{"compound": "Ru5Rh", "space_group": "C2/m", "system": "-2.4% biaxial strain in the (001) plane", "method": "GGA-PBEsol", "volume [Å³/atom]": 12.9}